Calculated properties

[r2SCAN+rVV10] (001)-oriented CsI2 surface (space group #139): γ_surf = 0.13 J/m2
[the study of doping limits (r2SCAN+rVV10, against HSE06's band edges)] Bi2SeS2 (space group #166): n-type doping limit below the CBM = -0.18 eV, p-type doping limit above the VBM = 0.37 eV